First-principles data

Crystal & Space group & System & Functional & Remark & Result \\
\hline
rhombohedral LaAlO3 & R-3c & N on O's site, net spin 1 μB at charge 0 and 0 μB at charge -1 & DD-r2SCAN & such values missed their lab check & relaxation energy in charge state 0, from the equilibrium geometry of charge state -1 1.06 eV; S (q = 0, from the q = -1 geometry) 28; 1D effective phonon energy ħΩ, charge 0, 0/-1 CCD 31 meV; relaxation energy in charge state -1, from the equilibrium geometry of charge state 0 1.12 eV; S (q = -1, from the q = 0 geometry) 29; 1D effective phonon energy ħΩ, charge -1, 0/-1 CCD 32 meV \\
additional lanthanum atom in the amorphous Ir45Ta55 matrix & - & initially placed in the largest voids and relaxed, averaged over sites & r2SCAN meta-GGA & not checked against measurements; a learned potential made the glass & E_sol (ref. bulk La) 2.04 eV \\
OH⁻-mediated Ge–O bond scission in the GeO2 model cluster Ge(OH)3-OGe(OH)3 in water & - & no further explicit waters, etchant at 1 mol/L, associative path & LC-ωPBE-D3(BJ)/SMD//B3LYP-D4 & this method missed its lab check; the change with temperature is unreliable; with so few waters the barrier may be far off & per-bond log10 TST rate (rate in s⁻¹) for 1 M etchant at T = 80 °C 7.9 \\
WBr5 + SiH(CH3)3 → WHBr4 + SiBr(CH3)3 (gas-phase ligand exchange) & - & - & transition-state theory with Eckart tunneling on ωB97M-V//ωB97X-D3(BJ) & not checked against measurements; strong spin-orbit coupling is left out & log10 of the ratio of reaction rate to collision rate at 100 °C in the high-pressure limit -8.2; log10 of the ratio of reaction rate to collision rate at 200 °C in the high-pressure limit -7.8; log10 of the ratio of reaction rate to collision rate at 300 °C in the high-pressure limit -7.6; log10 of the ratio of reaction rate to collision rate at 400 °C in the high-pressure limit -7.4 \\
amorphous InGaZnO_x (In/Ga/Zn molar ratio 2/1/2) & - & O atom (bonded to 2 In and 1 Ga; 3.02 Å from the defect) at an O vacancy holding one H (charge -1; as H on metal; the missing O was bonded to 1 In, 1 Ga and 1 Zn; nearest metals Ga at 1.8 Å, Zn at 1.9 Å, Zn at 2.5 Å, In at 2.7 Å and Ga at 3.6 Å) & r2SCAN meta-GGA & such values missed their lab check; a learned potential made the glass; it may ionize in a larger cell; metals trap two of the electrons, and in HSE06 such forms are almost never as stable as charge +1 & oxygen-17 quadrupolar coupling C_Q 5.35 MHz; asymmetry parameter of the nuclear quadrupole interaction 0.22 \\
aqueous-phase hydrolysis of the Si-O linkage by H3O⁺ in the Si(OSiH3)2F-OSiH3 cluster representing SiO2 & - & microsolvated by 3 extra waters, 1 mol/L etchant, associative route, not the most favorable path found & LC-ωPBE-D3(BJ)/SMD//B3LYP-D4 & this method missed its lab check; probably too high, as the hydronium must stay beside the bond & Gibbs energy of activation at 25 °C taken as the largest increase from the reactants or any preceding minimum 90.0 kJ mol⁻¹ \\
parallel-plate capacitor of wurtzite-type Al0.67Sc0.33N(0001) with both Ir(111) plates grounded & - & 8 cation planes thick, ordered alloy with zigzag chains of the rarer cation, fcc Ir strained to fit the film, abrupt single-domain model, polarized from bottom to top, with one N vacancy in the outermost layer at the top interface, one per 55 Å², neutral cell & PBEsol with a finer k-mesh on r2SCAN+rVV10 geometries & not checked against measurements & vacancy creation energy referred to N2 at 0 K, with no correction 2.00 eV \\
lone P adatom on Ti-terminated TiN(111) with nothing else adsorbed & - & - & rev-vdW-DF2 & - & nearest Ti neighbor distance at the minimum-energy binding site 2.44 Å; zad − z_top(clean) at the lowest-energy site 1.78 Å; Bader charge q in the most favorable site -1.21 e; unsigned Hirshfeld spin moment of the adatom in its ground-state adsorption site 0.00 μ_B \\
a 5-atom Pt cluster on θ-TaN(0001), with a full layer of NH in the places of the next N & - & lowest flat-lying form & DFT (PBEsol) & a lower flat form between the capping groups may have been missed; an idealized termination & min. d(Pt–Pt), intracluster 2.41 Å; shortest adsorbate–H(surface) distance 2.04 Å; sum of the Bader charges of the cluster atoms -0.67 e; Hirshfeld-partitioned net spin moment on the supported cluster 1.4 μ_B; adhesion energy relative to the free cluster frozen in its supported geometry (positive = bound) 1.89 eV \\
amorphous InGaZnO_x (In/Ga/Zn molar ratio 3/1/1) & - & Zn atom (bonded to 4 O; 3.91 Å from the defect) at interstitial H (charge -1; as H on metal; nearest metals Zn at 1.6 Å, In at 2.3 Å, In at 2.6 Å, Zn at 3.7 Å and Ga at 3.7 Å) & r2SCAN meta-GGA & such values missed their lab check; a learned potential made the glass; usually not the lowest form at this charge; includes a lasting rearrangement of the glass & ⁶⁷Zn quadrupolar coupling constant C_Q 30.4 MHz; asymmetry parameter of the nuclear quadrupole interaction 0.88 \\
ferroelectric orthorhombic HfO2 & - & O_i–O_i complex, charge +1, spin 1/2, about C1 symmetry, nucleus: O with 3 Hf at 2.07 to 2.16 Å, 2.63 Å from the atom with the most spin & HSE06 hybrid DFT & this charge is never the stable one; the electron may be partly the host's own & Np↑ − Np↓ in the atom's PAW sphere 0.016 electrons \\
cubic Y2O3 & Ia-3 & Ca on Y's site next to F on O's site, charge 0, on the Y site with 6 O at 2.28 Å & r2SCAN meta-GGA & such values missed their lab check & initial-state O 1s core-level binding-energy shift relative to the perfect crystal, averaged over 2 atoms 2.4 Å from the defect center -0.21 eV; initial-state O 1s core-level binding-energy shift relative to the perfect crystal, averaged over 2 atoms 2.8 Å from the defect center -0.30 eV; initial-state O 1s ΔBE referenced to the defect-free host (1 atom, distance to defect center 3.5 Å, algebraic minimum over 2 nonequivalent sites at that distance) -0.29 eV; initial-state ΔEB(O 1s) w.r.t. perfect crystal (avg. of 2 atoms at r = 3.5 Å from defect center, higher-valued of 2 site types at this r) 0.13 eV; initial-state O 1s ΔBE referenced to the defect-free host (1 atom, distance to defect center 3.7 Å, algebraic minimum over 2 nonequivalent sites at that distance) 0.02 eV; initial-state ΔEB(O 1s) w.r.t. perfect crystal (one atom at r = 3.7 Å from defect center, higher-valued of 2 site types at this r) 0.13 eV \\
amorphous In-Ga-Zn oxide (In:Ga:Zn = 1:3:6) & - & Ga atom (bonded to 4 O; 3.08 Å from the defect) at an O vacancy with one H 2.3 Å away (charge -1; as H on metal; the missing O was bonded to 1 Ga and 3 Zn; the metals nearest to the vacant site are Ga at 1.5 Å, Zn at 1.7 Å, Zn at 1.7 Å, Zn at 2.6 Å and In at 3.4 Å) & r2SCAN meta-GGA & not checked against measurements; a learned potential made the glass; metals trap two of the electrons, and in HSE06 such forms are almost never as stable as charge +1; without the cell's charged background, about 0.2 eV higher per unit of positive charge; with the core hole its sign may differ & Ga 1s binding energy shift without final-state effects, relative to the Ga average in the defect-free film -0.18 eV; defect-induced initial-state shift in the Ga 1s binding energy of the same atom -0.10 eV \\
bare Pd(111) & - & Zn atom (in C2H5Zn; bonded to C, and to 3 Pd of the surface) of the adsorbed product of the step ZnEt2 → ZnEt* + Et*, coverage 0.95 per nm² & r2SCAN ΔSCF on r2SCAN+rVV10 geometries & not checked against measurements; the product may have lower forms & work-function-corrected Zn 2p3/2 core-level shift relative to Zn bonded to 2 C in gaseous ZnEt2 (adsorbate-free surface Φ added) -2.42 eV; initial-state part of the Zn 2p3/2 shift (relative to Zn bonded to 2 C in gaseous ZnEt2, after adding the adsorbate-free surface's work function) 0.58 eV; final-state (screening) part of the Zn 2p3/2 shift (relative to Zn bonded to 2 C in gaseous ZnEt2, after adding the adsorbate-free surface's work function) -3.00 eV \\
near-interface Ge_In in an a-HfO2/a-In3GaZn2O8 stack & - & 0.7 Å deep in the a-In3GaZn2O8 layer measured from interface 2, bonded to 6 O & HSE06 hybrid DFT & one site in one model; this method missed its lab check & U_eff = E(q+1) + E(q−1) − 2E(q) at q = 0 -1.06 eV \\
shorted FeCAP made of (001)-oriented Pca21 Hf0.5Zr0.5O2 and (111)-oriented, nitrogen-terminated TiN electrodes & - & 8 cation planes thick, ordered alloy, rock-salt TiN strained to fit the film, abrupt single-domain model, polarization counted from cubic fluorite, with 1 O removed for each outermost cation at its top interface, polarized away from the top interface, at the interface that the polarization points toward & r2SCAN+rVV10 & not checked against measurements; the film reconstructed here & interfacial separation (outermost film cations to first electrode plane) 2.10 Å; interface-plane rumpling on the electrode side 0.14 Å; areal Bader charge density of the nearer half of the electrode -3.62 e/nm²; average Bader charge of the film's outermost O atoms -1.26 e; greatest out-of-plane protrusion of the film's O atoms past its interfacial cation layer 0.48 Å \\
Si & - & C_Si–C_Si complex, N↑ − N↓ equivalent to 1 μB at q = -1 and 0 μB at q = -2 & DD-r2SCAN & the pair isn't bound at some charges & double acceptor level (1-/2-) above Ev 0.96 eV; double acceptor level (1-/2-) below Ec 0.19 eV \\
fluorinated anatase TiO2(101) with 5.2 terminal and 5.2 bridging F per nm² & - & etch step *TiF + *O + HF(g) + HF(g) → *TiF-F + *O-H + HF(g), where F is shared with Ti (HF splitting its H-F bond over TiF and O, with a second HF as the proton's relay), at a site with one Ti that starts bonded to O at 1.86, O at 1.93, O at 1.93, O at 1.96, O at 2.00 and F at 1.98 Å, 1.16 nm² cell & HSE06-D3(BJ)//r2SCAN+rVV10 & not checked against measurements; an adsorbed atom ends beneath the surface & E(separated products) − E(separated reactants) at the best site found 0.64 eV \\
aqueous [Ru(C2H6O7P2)(H2O)4] & - & octahedral, singlet, ligand bound by 2 phosphoryl O, protonated at alcohol O and phosphoryl O ×2; ligand, in any protonation state: 1-hydroxyethane-1,1-diphosphonate & B3LYP-D4/C-PCM with no outer waters & - & O–H distance for the bond involving the most positive hydrogen atom 0.973 Å; zero-point energy 551.1 kJ mol⁻¹; coordination number of Ru 6 \\
isolated Ru adatom on Cu(111) whose top layer contains Cr at a fraction of 1/4 & - & - & DFT (PBEsol) & not checked against measurements; the search for paths was incomplete; a lower route may have been missed; the program warned about an electronic state; functionals disagree on its spin; the added element's arrangement is assumed & adatom migration barrier for hopping in the most favorable direction 0.969 eV; barrier for replacement of a surface-layer atom by the adatom (exchange process) 1.373 eV \\
Al3Sc & Pm-3m & randomly placed interstitial F atoms, 12.0 per 100 lattice sites & r2SCAN on PBEsol geometries & the interstitials may not be on their most stable site; not fully relaxed & estimated relative weight of Sc states in the Fermi-level PDOS 67 %; estimated relative weight of Al states in the Fermi-level PDOS 30 %; estimated relative weight of F states in the Fermi-level PDOS 2 % \\
c-In2O3 & - & N_O defect, charge +2, spin 1/2, about C1 symmetry, nucleus: O with 1 N at 1.39 Å and 2 In at 2.21 to 2.48 Å, 1.39 Å from the atom with the most spin & HSE06 hybrid DFT & - & ¹⁷O isotropic hyperfine coupling constant -26.6 MHz; A_dip(¹⁷O) (A∥ = A_iso + 2A_dip) -46.7 MHz; CQ(¹⁷O) -10.8 MHz; nuclear quadrupole coupling asymmetry η 0.89; N↑ − N↓ in the atom's Voronoi cell 0.256 electrons; s-orbital spin population in the atom's PAW sphere 0.005 electrons \\
zinc-blende InP & F-43m & Cd on In's site next to O on P's site, charge 0 & r2SCAN meta-GGA & such values missed their lab check, which had only other elements; HSE06 may give another structure; one k-point can split like atoms by about 0.3 eV & initial-state In 3d core-level binding-energy shift relative to the perfect crystal, averaged over 3 atoms 2.9 Å from the defect center 0.57 eV; initial-state P 2p core-level binding-energy shift relative to the perfect crystal, averaged over 3 atoms 3.3 Å from the defect center -0.22 eV; initial-state P 2p core-level binding-energy shift relative to the perfect crystal, averaged over 5 atoms 4.2 Å from the defect center 0.07 eV; initial-state In 3d core-level binding-energy shift relative to the perfect crystal, averaged over 2 atoms 4.4 Å from the defect center -0.13 eV; initial-state P 2p core-level binding-energy shift relative to the perfect crystal, averaged over 3 atoms 5.1 Å from the defect center 0.06 eV \\
aluminum nitride (AlN) & - & Ru_Al defect, -2 charge state, S = 3/2, near-C3v symmetry & r2SCAN on HSE06 geometries & - & summed spin population Σρ(Al) 0.23 electrons; summed spin population Σρ(N) 0.56 electrons; summed spin population Σρ(Ru) 2.21 electrons \\
gallium arsenide (GaAs) & - & H_i–O_As complex, N↑ − N↓ equivalent to 0 μB at q = +2 and 1 μB at q = +1 & r2SCAN meta-GGA & one charge is never the lowest (negative U); this method missed its lab check & double donor level (2+/1+) above Ev 0.27 eV; double donor level (2+/1+) below Ec 0.68 eV \\
4H-CSi & - & complex formed by a vanadium-for-Si substitution and an As-for-Si substitution, Si_h–Si_k site pair, M(q = +1) = 1 μ_B, M(q = 0) = 2 μ_B & HISS & such barriers missed their lab check, and real ones can be far lower & classical electron capture barrier at charge +1 from the configuration coordinate diagram 1.90 eV; Marcus-theory energy barrier to electron capture, initial charge +1 1.71 eV; hole capture barrier from Marcus theory (initial charge state 0) 0.73 eV \\
OH⁻-mediated Si–Ge bond breaking with N(CH3)4⁺ participation in the SiGe model compound SiH3-GeH3 in water & - & 3 additional explicit water molecules, 1 M preassociated etchant, associative pathway & ωB97M-V/C-PCM//B3LYP-D4 & this method missed its lab check; ωB97M-V's barriers for Ge and SiGe are far above those from measured etch rates & Gibbs energy of activation at 25 °C taken as the largest increase from the reactants or any preceding minimum 39.2 kJ mol⁻¹; log10 of the per-bond transition state theory rate in s⁻¹ at 25 °C with 1 M preformed etchant complex 5.9 \\
β-Ga2O3 & C2/m & N_O–Ca_Ga complex, charge +3, spin 1/2, on the O site with 3 Ga at a mean 1.91 Å and the Ga site with 6 O at a mean 2.00 Å, about C1 symmetry, nucleus: N with 2 O at 1.33 to 1.36 Å and 1 Ga at 2.24 Å, part of the defect and with the most spin & HSE06 hybrid DFT & - & ¹⁴N principal hyperfine coupling constant (smallest in magnitude) 3.75 MHz; ¹⁴N principal hyperfine coupling constant (middle by magnitude) 4.78 MHz; largest-magnitude principal component of the nitrogen-14 hyperfine interaction 120 MHz; core-polarization contribution to the ¹⁴N isotropic hyperfine coupling constant -38.3 MHz \\
an antiparallel bilayer of H-WTe2 on ZrS2 in AbC AcA stacking & - & sites lettered from the bottom, anions in capitals, strained to a common lattice & DFT-LDA & not checked against measurements; rough, as the gap is nearly or fully closed & valence band maximum with respect to the top-surface vacuum level -5.040 eV; vacuum-aligned CBM (top-side vacuum reference) -5.144 eV \\
(101) face of α-cristobalite SiO2 carrying 4.9 NH2 per nm² & - & etch step (*O)SiF3 + Cl2(g) → *OCl + SiClF3(g) (Cl2 breaking the last Si-O back bond; once the site has reacted with 2 HF), 1.63 nm² surface cell & HSE06-D3(BJ)//r2SCAN+rVV10 & r2SCAN+rVV10 missed its lab check on barriers; a lower path may exist; the surface is metastable, as it has a lower form & activation energy from the adsorbed state 3.35 eV; E(TS) − E(separated reactants) 2.95 eV; reverse barrier from the adsorbed products 1.71 eV \\
gas-phase reaction GaMe2(GeH3) → GaMe2 + GeH3 & - & - & a collision-limit estimate on PBE0-D3(BJ) & not checked against measurements & log10 of the upper limit to the high-pressure-limit rate constant (s⁻¹) at 200 °C -13.0; log10 of the upper limit to the high-pressure-limit rate constant (s⁻¹) at 300 °C -7.7; log10 of the upper limit to the high-pressure-limit rate constant (s⁻¹) at 400 °C -4.0 \\
single Pd adatom on the Ir(100) surface & - & - & transition-state theory on r2SCAN+rVV10 & this method missed its lab check on barriers; the prefactor is assumed, and may be tenfold off & single-path rate of place exchange between adatom and surface atom at 25 °C 4.1e-12 s⁻¹; single-path rate of place exchange between adatom and surface atom at 100 °C 2.5e-07 s⁻¹; single-path rate of place exchange between adatom and surface atom at 250 °C 0.073 s⁻¹; single-path rate of place exchange between adatom and surface atom at 400 °C 78 s⁻¹ \\